Calculated properties

| Crystal | Space group | Case | Method | Remark | Result | measured |
|---|---|---|---|---|---|---|
| Nb | Im-3m, No. 229 | - | DFT (PBEsol) | - | D(E) averaged from about 0.2 eV below to about 0.2 eV above EF 1.543 states/eV per atom; mean carrier speed at the Fermi energy 5.536 10⁵ m/s | - |
| NbMoS2Se2 | P3m1 | +1.6% biaxial strain in the (0001) plane, other dimensions held | DFT (PBE) | - | D(E) averaged from about 0.2 eV below to about 0.2 eV above EF 0.486 states/eV per atom | - |
| MoRuTaW | F-43m, No. 216 | biaxially strained by +2% in the (001) plane | LAK | - | D(E) averaged from about 0.2 eV below to about 0.2 eV above EF 0.650 states/eV per atom; mean carrier speed at the Fermi energy 4.112 10⁵ m/s | - |
| NbSi2Ti | Cmmm, No. 65 | - | WC | - | D(E) averaged from about 0.2 eV below to about 0.2 eV above EF 0.519 states/eV per atom | - |
| Ag2Mo5 | Fmmm, No. 69 | biaxially strained by -1.5% in the (001) plane | DFT (r2SCAN) | - | D(E) averaged from about 0.2 eV below to about 0.2 eV above EF 0.659 states/eV per atom; energy relative to the unstrained structure 10.38 meV atom⁻¹; mean in-plane stress σ∥ (positive = tensile) -6.953 GPa | - |
| 1T-Se2Ti | - | biaxially strained by -2% in the (0001) plane | rev-vdW-DF2 | doubtful: the average over energy may be far from the value at the Fermi level itself, and can even change the other way | D(E) averaged from about 0.2 eV below to about 0.2 eV above EF 0.342 states/eV per atom | - |
| fluorite-type CoSi2 | Fm-3m, No. 225 | uniaxial strain ∥ [111]: +2.4% | DFT-LDA | - | D(E) averaged from about 0.2 eV below to about 0.2 eV above EF 0.337 states/eV per atom; mean carrier speed at the Fermi energy 7.509 10⁵ m/s; energy relative to the unstrained structure 5.707 meV atom⁻¹; stress along the uniaxial loading direction (positive for tension) 5.874 GPa | - |
| Al2O6PbSr | P4/mmm, No. 123 | under 2 GPa | DFT (PBEsol) | - | D(E) averaged from about 0.2 eV below to about 0.2 eV above EF 0.530 states/eV per atom | - |
| Ge2Si5C | Pmm2 | - | DFT (r2SCAN) | - | D(E) averaged from about 0.2 eV below to about 0.2 eV above EF 0.031 states/eV per atom | - |
| FeCo2Pd | P4mm | - | WC | - | D(E) averaged from about 0.2 eV below to about 0.2 eV above EF 0.870 states/eV per atom; mean carrier speed at the Fermi energy 3.321 10⁵ m/s; spin polarisation near the Fermi level -61.36 %; max. atomic spin moment ms 2.765 μ_B | - |
| zinc-blende BiIn | - | - | PBE+D3(BJ) | doubtful | D(E) averaged from about 0.2 eV below to about 0.2 eV above EF 0.086 states/eV per atom | - |
| B2 CdSc | Pm-3m, No. 221 | - | DFT (PBEsol) | - | D(E) averaged from about 0.2 eV below to about 0.2 eV above EF 1.047 states/eV per atom; mean carrier speed at the Fermi energy 3.330 10⁵ m/s; polycrystalline shear modulus in the Voigt-Reuss-Hill approximation 36.51 GPa; VRH Young's modulus 94.69 GPa; C11 98.19 GPa; C12 67.41 GPa | - |
| 1T-Cl2Fe | - | - | DFT-LDA | - | D(E) averaged from about 0.2 eV below to about 0.2 eV above EF 0.829 states/eV per atom; mean carrier speed at the Fermi energy 1.370 10⁵ m/s; spin polarisation near the Fermi level -100 %; max. atomic spin moment ms 3.384 μ_B | Cl2Fe (hexagonal, R-3m): ordered moment = 4.4 μB (for Fe, neutron diffraction) |
| Sr2RuSnO6 | Fm-3m | - | RPBE | - | D(E) averaged from about 0.2 eV below to about 0.2 eV above EF 0.407 states/eV per atom; spin polarisation near the Fermi level -94.94 %; max. atomic spin moment ms 1.316 μ_B | - |
| V2InC | P63/mmc | +1.5% biaxial strain in the (0001) plane | DFT (r2SCAN) | - | D(E) averaged from about 0.2 eV below to about 0.2 eV above EF 0.729 states/eV per atom; energy relative to the unstrained structure 5.950 meV atom⁻¹; mean in-plane stress σ∥ (positive = tensile) 3.726 GPa | - |
| NbSe3TeW | P3m1, No. 156 | biaxially strained by +3% in the (0001) plane | PBE+D3(BJ) | - | D(E) averaged from about 0.2 eV below to about 0.2 eV above EF 0.553 states/eV per atom; energy relative to the unstrained structure 20.14 meV atom⁻¹; mean in-plane stress σ∥ (positive = tensile) 5.090 GPa | - |